First-principles data

KAgO2 (space group Cmcm)
functional: vdW-DF2
remark: doubtful: it relaxed to a cell whose proportions differ from the given one's by over 8%
energy relative to the Pmmm structure: 12.25 meV/atom